Within PBEsol ΔSCF on r2SCAN+rVV10 geometries, a surface Ta atom (bonded to 5 N, and to As of the adsorbate; 0.6 Å below the adsorbate-free surface's top heavy atom; one of 2 alike) beside reacted AsH3 (split into AsH2 (on Ta) and H (on Ta)) on clean, distorted cubic TaN(100) surface (surface coverage 0.65 nm⁻²) (remark: its lab check passed, but had no case like this; the thin slab distorts; the surface is metastable, as it has a lower form; the slab is probably too thin, so it may be 0.4 eV off; its calibration, in a metal, may not carry over; other products may be lower) is found to have a core-level Ta 4f7/2 binding energy (from the Fermi level, calibrated to one measured line) of 23.56 eV.